DFT results

r²SCAN gives a vacancy of Si in α-quartz SiO2 [P3221] (net spin 1 μB at charge -3 and 0 μB at charge -4, in a metastable form at charge -3) (remark: an unsure charge correction; less sure for a partly filled level; this method missed its lab check) a (3−/4−) transition level above the valence band of 4.32 eV and a (3−/4−) transition level below the conduction band of 2.29 eV. r²SCAN gives an H atom (of a hydroxyl; nearest O at 0.989 and 1.71 Å; its O has In at 2.14 Å (which has 6 O), In at 2.19 Å (6 O), In at 2.39 Å (6 O)) at an O vacancy holding two H (charge +2; as one H on metal and a hydroxyl; the missing O was bonded to 4 In; nearest metals In at 2.0 Å, In at 2.1 Å, In at 2.4 Å, In at 2.6 Å and In at 3.5 Å) in a-In-Zn-O (cation ratio In:Zn = 1:1) (remark: such values missed their lab check, which had only other elements; a learned potential made the glass) a quadrupolar coupling C_Q(²H) of 0.219 MHz and an electric field gradient asymmetry parameter of 0.03. RPBE//r2SCAN+rVV10 predicts that the reaction O(surface) + 2 HF(g) → 2 F(surface) + H2O(g) on fluorine-modified amorphous Al<sub>2</sub>O<sub>3</sub> (bare starting surface, 9.9 substitutions/nm², each replacing one O with 2 F) (cell area 1.11 nm²) (remark: not checked against measurements; a rebuilt layer, which a real surface needn't reach; one patch of a glass that a learned potential made; the slab may be too thin) has a ΔE<sub>r</sub> averaged over coverage from 0 to this value of -1.38 eV and an interval-averaged reaction energy (coverage from 7.2/nm² to the current coverage) of -1.00 eV. CCSD(T)//ωB97X-D3(BJ) gives the gas-phase ion-pair formation e⁻ + CaI → Ca⁺ + I⁻ + e⁻ (remark: not checked against measurements) a reaction threshold energy from thermochemistry at 0 K of 5.84 eV.